Simulation summary

formula	space group	functional	result
La₃Ni₃Zn	Cmcm	r2SCAN+rVV10	B0 73 GPa
ZnBeSe₂	I-42d	an optimally tuned hybrid (PBE-based)	tuned percentage of short-range HF exchange 35.5 %; ⟨r²⟩ − ⟨r⟩² of the Wannier function used for tuning 2.68 Å²